First-principles data

r²SCAN run on Cs₃Cu₈Se₆ in No. 12 finished: elastic constant C11 = 65.3 GPa, elastic constant C12 = 26.3 GPa, elastic constant C13 = 20.0 GPa, elastic constant C22 = 78.8 GPa, elastic constant C23 = 19.8 GPa, elastic constant C33 = 72.6 GPa
r²SCAN shifted to the HSE06 gap+SOC run on KLiICl in No. 156 finished: ordinary-ray index of refraction at a wavelength of 589 nm = 1.71, refractive index along the c axis at 589 nm = 1.67
r²SCAN+rVV10 run on Li₂BaTcCl₈ in No. 2 finished: cell volume per atom = 24.8 Å3/atom
r²SCAN run on LaCe₂Ge in No. 11 finished: La 5d PDOS per atom integrated over occupied states = 2.0, occupied La 5d band center relative to the Fermi level = -1.43 eV, La 4f PDOS per atom integrated over occupied states = 0.1, occupied La 4f band center relative to the Fermi level = -1.21 eV, Ce 5d PDOS per atom integrated over occupied states = 2.5, occupied Ce 5d band center relative to the Fermi level = -1.35 eV
r²SCAN run on TiNb₃Ga₂C₂ in No. 156 finished: wavelength at the reflectance minimum = 580 nm, dip reflectivity R_dip = 47 %
r²SCAN run on YGe₂ in No. 63 finished: ħω_p = 5.21 eV, Fermi-surface rms average of v_F = 7.14 ×10⁵ m/s, interconnect figure of merit ρλ = 14.5 ×10⁻¹⁶ Ω m², lowest plasma frequency ω_p = 2.73 eV, largest principal plasma frequency = 6.43 eV, electrical resistivity times electron mean free path (ρ·λ) for transport along the best axis = 10.0 ×10⁻¹⁶ Ω m²
r²SCAN run on YMgGa₂ in No. 123 finished: modulus of rigidity (G) = 53.7 GPa, Young's modulus E = 127 GPa, Poisson ratio = 0.18, ρ = 5.18 g cm⁻³, bulk modulus −V(∂P/∂V) = 65.5 GPa, A^U = 0.12
r²SCAN run on Sr₅Ge₇ in No. 189 finished: worst-axis ρ_0λ = 134 ×10⁻¹⁶ Ω m²